DFT results

## NbMoN(1 0 0) surface (P4/nmm, No. 129), 10.8 Å thick film
LDA results
work function: 4.1 eV

## TiRhCu(1 1 0) surface (I4mm, No. 107), 6.7 Å thick film
r²SCAN results
work function: 4.5 eV

## Hf8Sn(1 0 0) surface (I4/mmm, No. 139), 14.2 Å thick film
vdW-DF-C09 results
work function: 3.1 eV

## NiAs-type IrSn(0 1 0) surface, 10.3 Å thick film
PBEsol results
work function: 4.5 eV

## ordered PbS0.2Se0.4Te0.4(0 1 0) surface (C2/m, No. 12), 6.6 Å thick film
optPBE-vdW results
work function: 4.5 eV

## Fe5O8(1 1 0) surface (C2/m, No. 12), 14.3 Å thick film
PBEsol results
work function: 5.6 eV

## Ru2CuO6(1 0 0) surface (P42/mnm, No. 136), 4.5 Å thick film
vdW-DF results
work function: 6.2 eV

## Mg2Zn3Al2, (010) film, about 10 Å thick (on the ordered crystal's own axes), with Hg for the outermost Mg
HSE06 results
work function: 4.5 eV